Task: estimate the HSEsol result for Rb2CdO2 in Pbcn.
Answer: calculated band gap 2.58 eV